Calculations on interstitial Si in forsterite (Mg2SiO4) (Pnma) with r2SCAN with HSE06 band edges (remark: further charges may be stable) yield a unpaired electrons (charge +4) of 0.00, a unpaired electrons (charge +3) of 1, a unpaired electrons (charge +2) of 0.00, a unpaired electrons (charge +1) of 1 and a unpaired electrons (charge 0) of 0.00.